DFT results

Task: estimate the HSE06 result for a defect pair of Nb at the Zr position and F at the O position in baddeleyite (zirconium dioxide) (charge +1, spin 1/2, on the O site with 3 Zr at a mean 2.09 Å, about C1 symmetry, nucleus: Zr with 7 O at 2.05 to 2.26 Å, 3.4 Å from the atom with the most spin) (remark: not checked against measurements).
Answer: quadrupole coupling eQVzz/h of ⁹¹Zr -26.3 MHz and field-gradient asymmetry η 0.21

Q: What does r²SCAN on HSE06 geometries give for W at the Hf position in HZO [Pc] (polar orthorhombic phase, Hf and Zr in alternate (001) planes, charge -2, spin 1, about C1 symmetry, nucleus: Zr with 7 O at 2.04 to 2.27 Å, 3.42 Å from the atom with the most spin) (remark: not checked against measurements; this charge is never the stable one)?
A: The quadrupole coupling eQVzz/h of ⁹¹Zr is 18.5 MHz.